Calculated properties

Electrons in the conduction band of monoclinic La₂Ti₂O₇ [C2/m] was studied in HSE06 + spin-orbit coupling, where its S at carrier concentration 1e+18 cm⁻³ and T = 900 K equals -808 μV/K, its S at carrier concentration 1e+19 cm⁻³ and T = 900 K equals -609 μV/K, its S at carrier concentration 1e+20 cm⁻³ and T = 900 K equals -411 μV/K and its S at carrier concentration 1e+21 cm⁻³ and T = 900 K equals -215 μV/K.